Calculated properties

r2SCAN run on VLaCa2O6 (Cmc2_1) finished: density = 4.14 g/cm³, energy above competing phases = -21 meV/atom, cohesive energy = 6.26 eV/atom
r2SCAN+rVV10 run on Ti6CCl12 (R-3) finished: density = 3.20 g/cm³, energy above competing phases = 7 meV/atom, cohesive energy = 4.67 eV/atom
r2SCAN+rVV10 run on KGeSiH (P3m1) finished: density = 2.89 g/cm³, energy above competing phases = -3 meV/atom, cohesive energy = 3.23 eV/atom
r2SCAN+rVV10 run on Zr2ReRh (Fm-3m) finished: density = 11.16 g/cm³, energy above competing phases = 38 meV/atom, cohesive energy = 7.05 eV/atom, states at Fermi level = 0.26 per eV per atom
r2SCAN run on ZnBa2Cl6 (P2_1) finished: density = 3.63 g/cm³, energy above competing phases = 26 meV/atom, cohesive energy = 3.89 eV/atom
PBE run on 1T-NiTe2 finished: density = 7.45 g/cm³, cohesive energy = 3.41 eV/atom, states at Fermi level = 0.56 per eV per atom [expt.: density = 7.73 g/cm³ (melonite, natural mineral, composition may vary towards NiTe)]
r2SCAN run on Fe2Pr5B6 (R-3m) finished: density = 6.68 g/cm³, energy above competing phases = 27 meV/atom, states at Fermi level = 0.43 per eV per atom
r2SCAN+rVV10 run on ReCuO4 (P2/c) finished: density = 8.13 g/cm³, cohesive energy = 5.39 eV/atom [expt.: ReCuO4 (phase not stated): density = 5.7 g/cm³]
r2SCAN+rVV10 run on Nb2O4BrCl (Pmn2_1) finished: density = 4.03 g/cm³, energy above competing phases = 22 meV/atom, cohesive energy = 5.90 eV/atom
r2SCAN+rVV10 run on Be2CaN2 (I4/mcm) finished: density = 2.75 g/cm³, energy above competing phases = -91 meV/atom, cohesive energy = 5.23 eV/atom
r2SCAN+rVV10 run on YTeO3F (P2_1/m) finished: density = 4.51 g/cm³, energy above competing phases = 57 meV/atom, cohesive energy = 5.41 eV/atom
r2SCAN+rVV10 run on SnSrCs3Cl7 (I4mm) finished: density = 3.25 g/cm³, energy above competing phases = 34 meV/atom, cohesive energy = 3.62 eV/atom